Calculated properties

formula  space group  method  result
NaSn3P3  #26  r2SCAN+rVV10  NN Sn–P separation 2.51 Å; NN Na–P separation 2.95 Å
K2SnAs2S6  P-3  r2SCAN+rVV10  absolute value of the nuclear quadrupole coupling constant of sulfur 24.9 MHz; highest pure quadrupole resonance frequency of sulfur 14.3 MHz
TaV2Co5  #139  r²SCAN  size of the spin moment per vanadium atom with spin-orbit interaction included 0.55 Bohr magnetons; total spin moment M_spin with spin–orbit coupling (SOC) 8.15 μB per formula unit
Y6GaSn2  #189  r²SCAN  plasma energy ħω_p 2.03 eV; RMS Fermi velocity 3.25 ×10⁵ m/s; resistivity–mean free path product (ρλ) 41.0 ×10⁻¹⁶ Ω m²; minimum plasma frequency 1.42 eV; max. plasma freq. 2.89 eV; ρλ product along the best axis 20.4 ×10⁻¹⁶ Ω m²